Simulation summary

[HISS] ZnScSe2 (space group R-3m): cell volume per atom = 20.7 Å³ per atom
[GGA-PBEsol] gallium aluminum phosphide (GaAl2P3) (space group #44), +2% (001) biaxial strain: cell volume per atom = 20.7 Å³ per atom
[r²SCAN] Ca4AsSeSCl (space group #119), uniaxial strain ε = -1% along [100]: cell volume per atom = 25.0 Å³ per atom
[HISS] Ga5Al2As4Sb3 (space group R3m), -1.5% biaxial strain in the (10-10) plane: cell volume per atom = 24.5 Å³ per atom